AgSn$_4$ in P4/nbm, (101) surface, film thickness 8.8 Å by r²SCAN (remark: doubtful) => electronic DOS in a window of about ±0.2 eV centered on the Fermi energy 0.339 states/eV per atom
ZnAl$_5$S$_8$ in F-43m, Cl dopant on a S site (next to 3 Al and 1 Zn), site fraction 1/32 by HSE06 (remark: doubtful) => electronic DOS in a window of about ±0.4 eV centered on the Fermi energy 0.140 states/eV per atom
cadmium selenide (CdSe) in P4$_2$/mnm by PET-MAD-S 1.6 (machine-learned potential) => enthalpy of formation -0.72 eV per atom; vs experiment: CdSe (α, P63mc): formation enthalpy -142.3 kJ/mol (298.15 K, third law evaluation, transpiration vapour pressure)
Ca3Pd2 in P4/mbm, neutral Pd vacancy, 30-atom cell, Ca-rich by vdW-DF3-opt2 (remark: doubtful: it includes the strain energy of another functional's geometry) => E$_f$ -0.02 eV
FeIr$_5$ in P4/mmm, Ni dopant on a Fe site, site fraction 1/8 by GGA-PBEsol => electronic DOS in a window of about ±0.4 eV centered on the Fermi energy 0.987 states/eV per atom, spin polarisation near the Fermi level 0.62 %, net spin magnetic moment per cell 3.142 Bohr magnetons, maximum site-projected spin moment 2.256 Bohr magnetons
ScSbTe in Pnma, (001) surface, film thickness 14.5 Å by PET-OMAD-S (machine-learned potential) => surface energy 0.64 J m⁻²
BaMnP in P4/nmm, (100) surface, film thickness 9.4 Å by r²SCAN => E$_{vac}$ − E$_F$ 2.67 eV
HfTi$_2$Ga$_2$ in P4/mbm, (100) surface, film thickness 10.8 Å by HSE06 => calculated energy gap 0.00 eV
Y$_3$CuO in Cmcm, neutral missing O atom, pure-element reservoirs, 30-atom supercell by LDA (remark: doubtful: it includes the strain energy of another functional's geometry) => E$_f$ 6.60 eV
PdNiF$_6$ in R-3 by HISS => magnetic moment per atom 0.25 μB per atom; vs experiment: saturation moment per atom 0.177 μB (LiSbF6 type, 4.2 K, magnetization vs 1/H)
K$_2$Li$_2$ZrTe$_4$ in C2, Hf dopant on a Zr site, site fraction 1/4 by r2SCAN+rVV10 => calculated widest band gap in the vicinity of the Fermi level 1.816 eV, calculated HOMO-LUMO energy gap ΔE$_{HL}$ 1.816 eV
TiRhCu$_2$ in P4/mmm, neutral missing Cu atom, pure-element reservoirs, 32-atom supercell by SevenNet-l3i5 (machine-learned potential) => E$_f$ 0.84 eV
IrCo$_3$Ni$_2$ in P3m1, (11-20) surface, film thickness 5.1 Å by GGA-PBEsol => electronic DOS in a window of about ±0.2 eV centered on the Fermi energy 1.438 states/eV per atom, spin polarisation near the Fermi level -57.67 %, maximum site-projected spin moment 1.969 Bohr magnetons
Hf$_2$Mn$_3$Fe, (10-10)-oriented film, thickness: approx. 12 Å, indexing: ordered cell, substitution: Ti for outermost Mn by GGA-PBEsol => magnetic moment per atom 0.37 μB per atom
AuO in C2/c by GGA-PBEsol => enthalpy of formation -0.07 eV per atom
ZrMoSi$_4$C$_6$ in Pmm2, Sc dopant on a Zr site, site fraction 1/4 by r2SCAN+rVV10 => substitution energy -0.18 eV
In4P3Sb in P1, neutral In vacancy (site 1 of 4), 32-atom cell by PBEsol+D3(BJ) (remark: doubtful: the moment doesn't fit the electron count, so bands are partly filled on this k-mesh) => calculated HOMO-LUMO energy gap ΔE$_{HL}$ 0.000 eV
KMnTe$_2$ in I-4m2, (100) surface, film thickness 4.3 Å by vdW-DF-C09 => E$_{vac}$ − E$_F$ 4.48 eV
Zr$_2$Sn$_6$S$_{11}$BrTe$_4$ in Cm by HSE06 => electronic DOS in a window of about ±0.4 eV centered on the Fermi energy 0.192 states/eV per atom
MgTi2C in R3m, P substituting for C, 1 in 7 by HSE06 => substitution energy 0.42 eV
Co4Pt2Cu in R-3m, (11-20) surface, 3.9 Å film by optB88-vdW => calculated energy gap 0.00 eV
Hg$_2$Zn$_3$S$_4$Se in I-4m2, (100) surface, film thickness 7.9 Å by r²SCAN => surface energy 0.37 J m⁻²
Sc$_2$ZrNiAu$_2$Al$_3$ in Amm2 by r²SCAN => electronic DOS in a window of about ±0.2 eV centered on the Fermi energy 0.392 states/eV per atom
TiMnO$_4$ in P2$_1$/c, P dopant on an O site (next to 1 Mn and 2 Ti), site fraction 1/24 by r2SCAN+rVV10 => substitution energy 3.67 eV